Simulation summary

## ordered Zr0.25Ti1.75N (space group Cm)
PBEsol results
d_min(Zr–first shell): 2.177 Å
longest Zr bond length in the first coordination shell: 2.181 Å

## MoTaN2 (space group Pnnm)
r²SCAN results
electronic density of states near the Fermi level (within about 0.2 eV): 0.440 states/eV per atom